First-principles data

formula & system & functional & remark & BE(Nb 3d5/2) relative to E_vac of the surface prior to adsorption (single-line experimental calibration) [eV] \\
\hline
bare alpha-Al2O3 (0001) & Nb atom (bonded to 5 Cl, and to 3 O of the surface) of intact adsorbed NbCl5, surface coverage 0.73 nm⁻² & r2SCAN ΔSCF on r2SCAN+rVV10 geometries & its lab check passed, but had no case like this; its calibration, in a metal, may not carry over; at best metastable, as a reacted form is lower; less sure, as electrons probably drifted into a level that the hole pulls down; less sure for a transition metal in a compound & 213.11 \\